MoO2Cl2 adsorbed on Si-terminated Mo3Si(110) with 17.7 × 10¹⁴ atoms/cm² of predeposited Si, 1.35 nm² cell | rev-vdW-DF2 (remark: the surface itself rearranges; the layer rearranges into a higher form than its reference, and a lower one may exist; an adsorbed state may be short-lived; the search may have missed a lower arrangement of the layer) | d_min(Mo–Si), adsorbate Mo to surface Si: 2.46 Å | d_min(Cl–Si), adsorbate Cl to surface Si: 2.19 Å | d_min(O–Si), adsorbate O to surface Si: 1.65 Å | longest intra-adsorbate Mo-Cl bond length: 2.72 Å | longest intra-adsorbate Mo-O bond length: 1.96 Å